[r2SCAN] Ba3AsPO8 in R3m, uniaxially strained by +4.5% along [0001]: mean electron mass = 0.51 electron masses
[WC] HfOs in Pm-3m (remark: doubtful): mean Fermi velocity = 6.821 10⁵ m/s
[PBE] BaSnHf2O6 (barium tin hafnium oxide) in P4/mmm: energy of formation = -2.89 eV per atom
[MACE-MPA-0+D3(BJ) (machine-learned potential)] HfPtS2Se2 in P2/m, shear strain of +3.38% between the [001] and [010] directions: energy relative to the unstrained cell = 1.868 meV/atom, shear stress = 0.816 GPa
[PET-OMAD-S (machine-learned potential)] In2PAs in P-4m2, uniaxially strained by +4.5% along [001]: lowest optical phonon at the zone centre (negative if imaginary) = 61.38 cm⁻¹
[PBEsol] GaSBr, sheet, +0.5% biaxial strain in its plane (remark: without LO-TO splitting): top optical phonon = 337 cm⁻¹
[PBEsol] Sc2MnO3S in P-6m2 (remark: doubtful): largest spin moment on one atom = 3.617 μB
[PBEsol] InAl5N6 (indium aluminum nitride) in Cm, uniaxially strained by -1.5% along [100]: lattice constant a = 16.34 Å, lattice constant b = 3.185 Å, lattice constant c = 5.135 Å, density = 4.147 g/cm³, mean distance to the nearest neighbour = 1.900 Å, shortest distance from N to its first shell of neighbours = 1.837 Å